Within HSE06 (partly with r2SCAN force constants) + T-matrix and Boltzmann transport, P on Si's site in beta-Si3N4 [P63/m] (charge -3, P relaxed off the site, like an interstitial beside a vacancy, no free-carrier scattering, 1e20 defects/cm³) (remark: the same calculation in r2SCAN missed its lab check on dopants that give free carriers; this method makes the pure crystal's conductivity far too high) is found to have a mean phonon-defect scattering rate from the mass change alone (2 THz) of 0.0014 ns⁻¹, a mean phonon-defect scattering rate from the mass change alone (3 THz) of 0.0095 ns⁻¹, a mean phonon-defect scattering rate from the mass change alone (4 THz) of 0.024 ns⁻¹, a mean phonon-defect scattering rate from the mass change alone (6 THz) of 0.18 ns⁻¹, a mean phonon-defect scattering rate from the mass change alone (8 THz) of 0.63 ns⁻¹ and a mean phonon-defect scattering rate from the mass change alone (12 THz) of 0.77 ns⁻¹.
CoAl [Pm-3m] (biaxial tension, εxx = εyy, σzz = 0, z ⊥ (100)) was studied in r²SCAN (remark: not checked against measurements; run without spin, though a magnetic state lies lower at the highest stress; in r2SCAN an instability sets in before the peak), where its ideal biaxial strength (first peak of the true stress) equals 35.8 GPa, its engineering biaxial strain at the peak stress equals 20 % and its ratio of the ideal strength to the biaxial modulus equals 0.094.
Within HSE06 on r2SCAN geometries, antimony-doped Ga2O3 in the α (R-3c) phase (Sb on 3.12% of Ga sites, 1.3×10²¹ Sb atoms per cm³) (periodic dopants in charge state q = 0, undoped lattice parameters from r2SCAN, w/o SOC) (remark: not checked against measurements) is found to have a shift of the valence band edge on doping (aligned at the host's cores) of -0.017 eV, a spectral weight kept by the valence band edge of 95 % and a share of the valence band edge on Sb of 0.5 %.
Ca on Sn's site in rutile SnO2 [P42/mnm] (charge +1, spin 3/2, about Cs symmetry, nucleus: O with 3 Sn at 2.04 to 2.12 Å, 2.8 Å from the atom with the most spin, mean of 2 alike) was studied in DD-PBE0 on HSE06 geometries (remark: the ground state is unsure), where its isotropic ¹⁷O hyperfine coupling a equals -1.57 MHz, its axial ¹⁷O hyperfine coupling b (A∥ = a + 2b) equals 1.64 MHz, its quadrupole coupling eQVzz/h of ¹⁷O equals 6.32 MHz and its net spin on the atom (in its Voronoi cell) equals 0.050 electrons.
Within HSE06-D3(BJ)//r2SCAN+rVV10 with a CCSD(T) cluster correction, the etch step (*Si)3SiCl + NH3(g) → (*Si)3Si(NH2) + HCl(g) (NH3 replacing Cl) on Si(111) surface with each topmost Si atom bonded to one Cl atom (1.15 nm² slab model) (remark: r2SCAN+rVV10 missed its lab check on barriers) is found to have an activation barrier (from the adsorbed state) of 1.10 eV, a transition-state energy (relative to the separated reactants) of 0.98 eV, a reverse barrier (from the adsorbed products) of 0.81 eV and an overall barrier (largest rise from any state to a later one, desorption included) of 1.10 eV.
A Cu–Y defect pair (Cu_i–Y_Hf) in m-HfO2 (in the q = +2 charge state) was studied in r²SCAN (remark: such values missed their lab check), where its initial-state O 1s binding-energy shift from the perfect crystal (one atom 5.2 Å from the defect's centre) equals 0.58 eV.
Within DD-r2SCAN, a H–Ga defect pair (H_i–Ga_As) in GaAs (M_tot = 0 μ_B at q = +1, M_tot = 1 μ_B at q = 0) (remark: the spin is unsure; from an extrapolated curve; such barriers missed their lab check, and real ones can be far lower) is found to have a classical capture barrier from the configuration-coordinate curves (electron capture at charge +1) of 0.29 eV and a classical capture barrier from the configuration-coordinate curves (hole capture at charge 0) of 0.00 eV.
Within optB88-vdW//rev-vdW-DF2, Rh(CH2CHCH2)(CO)2* → Rh(CH2CHCH2)(CO)* + CO* on CH3CH(CH2)CH3-precovered (2.0 nm⁻²) Al/Rh-terminated RhAl(110) (lateral cell area: 1.01 nm²) (remark: the same calculation in rev-vdW-DF2 missed its lab check on clean surfaces' barriers; the layer rearranges into a higher form than its reference, and a lower one may exist) is found to have an activation barrier from the adsorbed reactant of 0.26 eV, an energy of the transition state relative to the gas-phase reactant of -2.83 eV and an energy of the transition state less that on the clean surface, both relative to the gas of -0.20 eV.
Within r2SCAN+rVV10, the reaction WF5* → WF4* + F* (further dissociation; following WF6 → WF5* + F*; the grafted W is bonded to three O of the surface) on bare (0001) surface of α-Al2O3 (lateral cell area of 1.37 nm²) (remark: not checked against measurements; a lower path may exist; the starting surface has a lower form) is found to have an activation barrier of 0.09 eV, a reverse barrier of 0.46 eV and an overall barrier (largest rise from any state to a later one) of 0.09 eV.
Within rev-vdW-DF2, IrF6/IrSi(011) (b < a < c setting, Si-terminated) with 7.6 Si/nm² preadsorbed (lateral cell area: 1.57 nm²) (remark: this method missed its lab check on clean surfaces; the surface itself rearranges; an adsorbed state may be short-lived; it may split as it lands) is found to have an adsorption energy (negative if bound) of -5.89 eV.
Within ωB97M-V/SMD//B3LYP-D4, Si-O hydrolysis of Si(OH)3-OZr(OH)3 (Zr silicate cluster) aided by H3PO4(aq) (microsolvated by 3 extra waters, 1 mol/L etchant, associative route) (remark: this method missed its lab check; the change with temperature is unreliable; the metal has fewer neighbors than in many solids, so may react far more easily than its film; the metal may hold too few waters; forms with a further bridge, which can be much lower, were left out) is found to have a log10 of the Eyring rate per bond in s⁻¹ (80 °C, 1 mol/L of etchant) of 0.9 and a log10 of the Eyring rate per bond in s⁻¹ (160 °C, 1 mol/L of etchant) of 3.0.
An O atom (bonded to 1 In and 2 Ga; 3.70 Å from the defect) at an O vacancy with one H 2.6 Å away (charge -1; as H on metal; the missing O was bonded to 2 In and 1 Ga; the metals nearest to the vacant site are Ga at 1.6 Å, In at 1.9 Å, In at 2.0 Å, Ga at 3.6 Å and In at 3.7 Å) in indium gallium oxide (amorphous, 1 In per 1 Ga) was studied in r²SCAN (remark: such values missed their lab check; a learned potential made the glass; metals trap two of the electrons, and in HSE06 such forms are almost never as stable as charge +1), where its quadrupole coupling C_Q of ¹⁷O equals 6.87 MHz and its field-gradient asymmetry η equals 0.39.
the 1st TS of In-As scission in InAs wet etching (etchant HF, water solvent, cluster model In(OH)2(H2O)-AsH2) (6 further explicit waters, etchant at 1 mol/L, a path on which the metal first binds the new group; at this point: H transfer) was studied in ωB97M-V/SMD//B3LYP-D4, where its In-As Wiberg bond order (bond to the leaving group) equals 0.72, its intrinsic atomic orbital charge on the central In equals 1.40 e and its intrinsic atomic orbital charge on the leaving As equals 0.11 e.
Within DD-r2SCAN, Cu on Ti's site in tetragonal SrTiO3 [I4/mcm] (net spin 0 μB at charge +1 and 1 μB at charge 0) (remark: a lower electronic state was found; depends on the cell's size; may include a distortion of the host itself; such values missed their lab check) is found to have an emission width at 0 K (electron capture at charge +1) of 0.59 eV.
Within r2SCAN on HSE06 geometries, Ga on P's site in zinc-blende InP [F-43m] (charge +3, spin 1/2, about Cs symmetry) (remark: this charge is never the stable one) is found to have a net spin on all the Ga atoms of 0.27 electrons, a net spin on all the In atoms of 0.34 electrons and a net spin on all the P atoms of 0.40 electrons.
Within r²SCAN, Ta at the Σ7 (321)[-111] symmetric tilt grain boundary in fcc Rh (substituting on the most open Rh site, one solute atom per 0.81 nm²) (remark: this method missed its lab check) is found to have a segregation energy from a substitutional site in bulk Rh (negative if bound) of 0.03 eV.
Within GGA-PBEsol, P42/nmc tetragonal ZrO2, Al on 12.5% of cation sites, compensating O vacancies on 3.12% of O sites (epitaxially strained to the (001) plane of the polar phase at 0% biaxial strain, in its own lowest-energy orientation, single Zr28Al4O62 SQS) (remark: the same calculation in r2SCAN+rVV10 missed its lab check; the tetragonal cell is distorted, and is tetragonal only on average) is found to have a mean static permittivity (at fixed strain) of 30.0, a static permittivity normal to the film (at fixed strain, with its fourfold axis in the film's plane) of 34.6, a lowest principal static permittivity (at fixed strain) of 22.4, a middle principal static permittivity (at fixed strain) of 30.6 and a highest principal static permittivity (at fixed strain) of 37.1.
Within binary-encounter-Bethe (BEB) theory on Hartree-Fock orbitals with an ωB97M-V threshold, gaseous AsH2(OMe) (name: methoxyarsine) (remark: this method missed its lab check) is found to have a peak total electron-impact ionization cross section of 8.54 Å².
Within LAK on r2SCAN geometries, an In atom (bonded to 6 O; 3.38 Å from the defect) at an O vacancy (charge +2; the missing O was bonded to 3 Ga; nearest metals Ga at 1.6 Å, Ga at 2.3 Å, Ga at 3.0 Å, Ga at 3.2 Å and Ga at 3.3 Å) in amorphous In-Ga-Zn oxide (In:Ga:Zn = 1:4:1) (remark: such values missed their lab check, which had only other elements; a learned potential made the glass; includes a lasting rearrangement of the glass) is found to have a quadrupole coupling C_Q of ¹¹⁵In of 191 MHz.
The reaction Cu* + Cl* + THF(g) → Cu vacancy + CuCl(THF)(g) at a top Cu atom (originally bonded to 3 Cl) on (110) facet of CuCl (A = 1.60 nm² per surface cell) was studied in HSE06-D3(BJ)//r2SCAN+rVV10 (remark: not checked against measurements; the whole slab distorted, so it may not be the real surface), where its overall reaction energy per atom removed equals 1.54 eV.
Within HSE06 on r2SCAN geometries, Ag on Ge's site at the 90° Shockley partial in Ge [Fd-3m] (Burgers vector 1/6⟨112⟩, line along ⟨110⟩, glide plane (111), core structure: glide set, with the single-period reconstruction, one defect per 16.1 Å of line) (remark: the same calculation in r2SCAN missed its lab check in Si; an electronic state is unsure) is found to have a binding energy to the dislocation (positive if they attract, charge -1) of 1.53 eV and a binding energy to the dislocation (positive if they attract, charge 0) of 1.56 eV.
Within r2SCAN+rVV10, the reaction Ba(NH3)* + 2 F* → Ba vacancy + BaF2(NH3)(g) at a top Ba atom (originally bonded to 7 F) on BaF2(111) (1.48 nm² cell) (remark: not checked against measurements) is found to have a desorption energy of the etch product of 5.75 eV.
a Si dangling bond (backed by three C) near the interface of SiO2 on 4H-SiC(11-20) (0.8 Å into the 4H-SiC from interface 2, total charge -1, reaction: Si-H → H in one of that atom's back bonds) was studied in HSE (remark: one path at one site in one model; this method missed its lab check), where its reverse barrier equals 0.23 eV.
Within HISS, the F-decorated V_O near the interface of SiO2 on relaxed (unstrained) Si0.5Ge0.5(001) (a-SiO2 side of interface 1, d = 0.0 Å) (remark: one site in one model; shallow levels aren't counted; its depth differs with its charge) is found to have a stable charge with the Fermi level at the VBM of Si0.5Ge0.5 of 1 e and a stable charge with the Fermi level at the CBM of Si0.5Ge0.5 of -1 e.